DFT results

bare Ru(0001) versus hydroxylated monoclinic ZrO2(-111), with 4.5 bridging OH per nm², initial uptake of bis(ethylcyclopentadienyl)ruthenium after the inhibitor trimethoxy(propyl)silane (100 Pa; a full layer wherever it stays), precursor at 10 Pa by transition-state theory on rev-vdW-DF2//r2SCAN+rVV10 (no better than guessing on published processes) (remark: this method missed its lab check on sticking probabilities; first steps on ideal surfaces, not a film's selectivity; this approach missed its lab check on selectivity; uptake on Ru(0001) is rough; uptake on ZrO2 may be too low) -> log10(R_Ru(0001)/R_ZrO₂) for uptake at 150 °C 38.9, log10(R_Ru(0001)/R_ZrO₂) for uptake at 250 °C 31.5, log10(R_Ru(0001)/R_ZrO₂) for uptake at 350 °C 26.5